formula  symmetry  functional  phonon-limited resistivity at 300 K [μΩ cm]  measured
Li  Fm-3m  r2SCAN  9  Li (Im-3m): resistivity 9.35 μΩ cm (298 K, conductivity)